DFT results

Task: estimate the HSE06 result for a Si vacancy with added 3 H near the interface of Si4O5N2 on Si(001) (3.4 Å into the Si from interface 1) (remark: one site in one model; a nearby site is lower; a lower state of another sort isn't counted; a broken-symmetry spin state; not checked against measurements).
Answer: binding energy (positive if bound) relative to 3 separate atoms of interstitial H 5.5 Å into the Si (Fermi level at mid-gap of Si) 6.50 eV